Computed values

GAM gives CaMgTl2Cl6 (R-3) a me* of 0.60 m0.
HSE06 predicts that Sc2SiAl (Pmma) has a density of states N(E) averaged over approximately EF ± 0.2 eV of 0.603 states/eV per atom.
HSE06 predicts that Ba2SeS2 (C2/m) has a computed E_gap of 2.41 eV.
LDA predicts that YScCu2Si2 (Imm2) has a density of states N(E) averaged over approximately EF ± 0.4 eV of 0.479 states/eV per atom.